Computed values

Q: What does PET-OMAD-S (machine-learned potential) give for ordered TaTe0.75S1.25 (Pm) (remark: doubtful: it includes the strain energy of another functional's geometry)?
A: The energy of mixing from TaS2 and TaTe2 in the R3m structure is 6.519 meV/atom.

Q: What does PET-OMAD-S (machine-learned potential) give for ordered TaTe1.75S0.25 (Pm) (remark: doubtful: it includes the strain energy of another functional's geometry)?
A: The energy of mixing from TaS2 and TaTe2 in the R3m structure is 6.134 meV/atom.

Task: estimate the rev-vdW-DF2 result for ordered TaTe1.25S0.75 (Pm) (remark: doubtful: the reference from which the result counts may be unsound).
Answer: energy of mixing from TaS2 and TaTe2 in the R3m structure 5.039 meV/atom